Calculations on a sheet of GeSb2Se4 (-1% uniaxial strain in its plane, at right angles to a shortest lattice vector) with rev-vdW-DF2 yield a total energy per atom referenced to zero strain of 0.548 meV atom⁻¹ and a uniaxial stress as force per unit width (positive for tension) of -0.876 N/m.
With PBEsol, we obtain for ScAl3O6 [P-3m1] (biaxially strained by -3% in the (0001) plane) a total energy per atom referenced to zero strain of 26.85 meV atom⁻¹ and a mean in-plane stress σ_∥ (positive = tensile) of -15.31 GPa.
Calculations on BST50 [Amm2] (biaxially strained by +1% in the (001) plane) with PET-OMAD-S+D3(BJ) (machine-learned potential) yield a total energy per atom referenced to zero strain of 2.774 meV atom⁻¹ and a mean in-plane stress σ_∥ (positive = tensile) of 3.613 GPa.
With PET-OMat-S (machine-learned potential), we obtain for Hf3SiNb2N6 [P-3m1] (+1% [11-20] uniaxial strain) a total energy per atom referenced to zero strain of 0.612 meV atom⁻¹ and an axial stress under uniaxial loading (tensile positive) of 1.720 GPa.
Calculations on Ba8NBi4F [C2/m] (-0.5% uniaxial strain along [001]) with LDA yield a total energy per atom referenced to zero strain of 0.188 meV atom⁻¹ and an axial stress under uniaxial loading (tensile positive) of -0.329 GPa.
Calculations on 4H-SiC [P63mc] (-1.5% biaxial strain in the (0001) plane) with Vashishta (force field) yield a total energy per atom referenced to zero strain of 6.781 meV atom⁻¹ and a mean in-plane stress σ_∥ (positive = tensile) of -7.287 GPa.
Calculations on orthorhombic BTO (uniaxial strain ∥ [010]: +3%, transverse dimensions constant) with rigid-ion Morse (force field) (remark: doubtful) yield a total energy per atom referenced to zero strain of 10.40 meV atom⁻¹ and an axial stress under uniaxial loading (tensile positive) of 8.371 GPa.
With PBE+D3(BJ), we obtain for TiSn3S4Se4 [P3m1] (biaxially strained by +0.75% in the (0001) plane) a total energy per atom referenced to zero strain of 1.020 meV atom⁻¹ and a mean in-plane stress σ_∥ (positive = tensile) of 0.989 GPa.